Simulation summary

With rev-vdW-DF2, we obtain for the reaction acac* + HCOOH* → Hacac* + HCOO* on Ir(100) (Hacac: acetylacetone (enol), acac: acetylacetonate) (remark: the barrier may be too low, as DFT didn't follow the whole path) a TS O···H distance (bond cleavage) of 1.31 Å, a forming O-H bond distance at the TS of 1.16 Å, a modulus of the imaginary harmonic frequency of the transition structure on a rigid slab of 690 1/cm, a net Bader charge on the adsorbate in the activated complex of -1.15 e and a zero-point energy correction to the forward activation energy of -0.10 eV.

Calculations on the reaction CF3C(O)CCOH* → CF3C(O)CCO* + H* on Rh(100) with rev-vdW-DF2 yield a TS O···H distance (bond cleavage) of 1.43 Å, a modulus of the imaginary harmonic frequency of the transition structure on a rigid slab of 1473 1/cm, a net Bader charge on the adsorbate in the activated complex of -0.89 e and a zero-point energy correction to the forward activation energy of -0.22 eV.